Simulation summary

| Compound | System | Functional | Remark | Result |
|---|---|---|---|---|
| anatase TiO₂(101), bare | reaction SiCl4 → SiCl3* + Cl* (dissociative adsorption), periodic cell with a 1.16 nm² cross section | RPBE//r2SCAN+rVV10 | r2SCAN+rVV10 missed its lab check on barriers; a barrierless path may exist | activation barrier (from the adsorbed state) 0.45 eV; transition-state energy (relative to the separated reactants) 0.82 eV; reverse barrier 0.71 eV; overall barrier (largest rise from any state to a later one) 0.82 eV |
| CH₃C(CH₂)CH₃ on Si-terminated Mo₃Si(110) with 14.8 preadsorbed Si atoms per nm² | simulation cell of 1.35 nm² in the surface plane | RPBE//rev-vdW-DF2 | the same calculation in rev-vdW-DF2 missed its lab check on clean surfaces; the surface itself rearranges; the layer rearranges into a higher form than its reference, and a lower one may exist; an adsorbed state may be short-lived; the layer has a lower arrangement that the search missed | adsorption energy (negative if bound) -0.50 eV |
| amorphous organosilicate dielectric (SiCOH) with a CH₂ bridge fraction of 0.25 (model composition Si₃₂C₁₆O₄₈H₃₂) | reaction Si-O + CH3OH → Si-OCH3 + H-O of one molecule with one Si-O bond, one representative site, d(Si–O) = 1.62 Å, ∠Si–O–Si = 133°, attacked Si bound to 3 O + 1 C, leaving O to 2 Si | PBE0-D3(BJ) on r2SCAN+rVV10 geometries | barely checked against measurements; the glass is a bond-switching model; probably about 0.2 eV too low, to judge by coupled cluster on molecules; the highest of 2 saddles | transition-state energy (relative to the free gas and the empty glass) 1.98 eV; activation barrier (from the molecule's lowest state beside the bond) 2.63 eV |
| bare Mo(110) surface | one impact of a neutral 50 eV Ar atom, 0° incidence along the surface normal, b = 1.56 Å and b = 1.68 Å for two top-layer Mo atoms, T_s = 0 K | r2SCAN molecular dynamics | one trajectory, not a mean | kinetic energy of the reflected Ar 6.58 eV; share of its energy that the reflected Ar keeps 13.2 %; exit angle of the reflected Ar (from the normal) 5 degrees; scattering angle of the reflected Ar (from its incident direction) 175 degrees |
| gaseous Nb(NH2) | name: amidoniobium | binary-encounter-Bethe (BEB) theory on G0W0 levels//ωB97X-D3(BJ) | not checked against measurements | total electron-impact ionization cross section at 50 eV 10.8 Å²; total electron-impact ionization cross section at 70 eV 10.7 Å²; total electron-impact ionization cross section at 100 eV 10.1 Å²; total electron-impact ionization cross section at 200 eV 7.66 Å²; total electron-impact ionization cross section at 500 eV 4.39 Å²; total electron-impact ionization cross section at 1000 eV 2.63 Å² |
| a-InGaZnO (In:Ga:Zn = 3:2:1) | O atom (bonded to 3 In and 1 Zn; 3.24 Å from the defect) at an O vacancy holding one H (charge +1; as H on metal; the missing O was bonded to 2 In, 1 Ga and 1 Zn; nearest metals In at 2.0 Å, In at 2.1 Å, Ga at 2.7 Å, Zn at 2.9 Å and Zn at 3.0 Å) | LAK on r2SCAN geometries | such values missed their lab check; a learned potential made the glass; the sign means little, as η is near 1 | quadrupole coupling C_Q of ¹⁷O 2.97 MHz |
| cubic O₃Y₂ | N(O)–Hᵢ complex, charge -1, spin 1/2, about C1 symmetry, nucleus: Y with 6 O at 2.27 to 2.35 Å, 3.76 Å from the atom with the most spin | PBEsol on HSE06 geometries | hardly checked against measurements for such a metal; this charge is never the stable one; the orbital term is left out, and may be large; the isotropic part lacks core polarization | isotropic ⁸⁹Y hyperfine coupling a -37.9 MHz; axial ⁸⁹Y hyperfine coupling b (A∥ = a + 2b) -1.40 MHz |
| a-InGaZnO (In:Ga:Zn = 1:1:2) | Zn atom (bonded to 4 O; 2.85 Å from the defect) at an O vacancy holding one H (charge -1; as H on metal; the missing O was bonded to 1 In and 3 Zn; nearest metals Zn at 1.7 Å, In at 1.8 Å, Zn at 2.2 Å, Zn at 2.5 Å and Zn at 3.5 Å) | DFT-r2SCAN | not checked against measurements; a learned potential made the glass; it may ionize in a larger cell; metals trap two of the electrons, and in HSE06 such forms are almost never as stable as charge +1; without the cell's charged background, about 0.2 eV higher per unit of positive charge; with the core hole its sign may differ | initial-state Zn 1s binding-energy shift (relative to its element's mean in the defect-free film) -0.02 eV; initial-state Zn 1s binding-energy shift (relative to the same atom without the defect) 0.04 eV |
| hafnon (HfO₄Si) | N(O)–Y(Hf) complex, ground-state structure at each charge state q | DFT-HSE06 | the supercell may bias an open shell's anisotropy; not checked against measurements | slope of the formation energy with tensile biaxial strain in the (001) plane (charge 0) -220 meV/%; slope of the formation energy with tensile strain under uniaxial stress along [100] (charge 0, minimum over orientations) -140 meV/%; slope of the formation energy with tensile strain under uniaxial stress along [100] (charge 0, maximum over orientations) -69 meV/% |
| non-polar orthorhombic (Pbcn) HfO2 with Ti on 12.5% of the cation sites | clamped to the polar phase's (001) plane at -2% biaxial strain, in its own lowest orientation, one quasi-random Hf28Ti4O64 cell | DFT-r2SCAN | not checked against measurements | energy relative to the polar Pca21 film -51.5 meV per formula unit |
| non-crystalline In-Zn oxide of metal composition In:Zn = 5:1 | O atom (neighbours In at 2.08 Å (which has 6 O), In at 2.22 Å (6 O), Zn at 2.25 Å (5 O), In at 2.27 Å (6 O)), sample 2, generated by quenching, no defect introduced, smeared by 1 eV, energy axis anchored to the peak position measured for ZnO | r2SCAN with half a core hole | such values missed their lab check; a learned potential made the glass | onset of the O K-edge absorption (where the cross-section reaches 0.25 Mb) 530.83 eV; centroid of the O K-edge absorption (over 528 to 548 eV) 538.37 eV; peak energy of the O K-edge absorption (1st of 5 peaks) 533.0 eV; peak energy of the O K-edge absorption (2nd of 5 peaks) 535.3 eV; peak energy of the O K-edge absorption (3rd of 5 peaks) 537.9 eV; peak energy of the O K-edge absorption (4th of 5 peaks) 540.3 eV |
| single arsenic vacancy near the interface of fully strained Al₀.₂₅Ga₀.₇₅As on (001)-oriented GaAs | distance into Al₀.₂₅Ga₀.₇₅As from interface 1: 5.0 Å, first coordination shell of 1 Al and 3 Ga | DFT-HSE06 | one site in one model | net spin moment (charge state +1) 0.00 μB; shortest distance across the vacancy, Al-Ga (charge state +1) 3.00 Å |